Computed values

According to PET-OMat-S+D3(BJ) (machine-learned potential), molybdenum-site antimony (SbMo) in 2H-MoSe$_2$ (substitution level 1/8) has a substitutional energy of 4.43 eV.
At the DFT-PBEsol level, the (11-20) In$_4$GaAs$_5$ surface (R3m) (4.2 Å thick film) shows an EA of 3.65 eV.
According to DFT-PBEsol, Co$_3$Ni$_3$Sb$_2$ (P4mm) (remark: doubtful: the average over energy may be far from the value at the Fermi level itself, and can even change the other way) has a spin polarisation near the Fermi level of -14.16 %.
Experiment gives SnS2 (P-3m1) an ionisation energy of 6.44 eV (single crystal, 300 K, slight surface contamination, possible band bending, XPS). According to MS2, the (110) SnS$_2$ surface (I-42d) (9.7 Å thick film) has a VBM depth below vacuum of 6.74 eV.
At the PET-OMAD-S (machine-learned potential) level, Mg10InAs (Amm2) shows an E$_f$ of -0.06 eV per atom.
At the DFT-PBE level, a neutral phosphorus vacancy (VP) in In$_2$PSb (P3m1) (36-atom cell, chemical potentials of the pure elements) shows a formation energy E$_f$ of 1.71 eV.
According to DFT-r2SCAN, Ge substituting for C in rock-salt HfC (Fm-3m) (1 in 16) has a lattice constant a of 4.685 Å, a mean dopant–neighbour distance over the 6 closest atoms of 2.486 Å and a ΔV/V (per-atom volumes) of 3.317 %.
According to DFT-PBEsol, the (110) rock-salt SnSe surface (10.5 Å thick film) has a surface energy of 0.47 J m-2.